compound & system & functional & remark & decadic logarithm of the forward rate coefficient in s⁻¹ at 200 °C & decadic logarithm of the forward rate coefficient in s⁻¹ at 300 °C & decadic logarithm of the forward rate coefficient in s⁻¹ at 400 °C \\
\hline
decomposition of Si3H8* to SiH3SiHSiH3* + H* over silicon-terminated NbSi2(10-12) with preadsorbed iodine (5.2 atoms/nm²) & 1.53 nm² cell & harmonic transition-state theory on RPBE//rev-vdW-DF2 & an adsorbed state may be short-lived; the layer rearranges into a higher form than its reference, and a lower one may exist; the reactant is unbound in this method, so this means little & 3.9 & 5.2 & 6.1 \\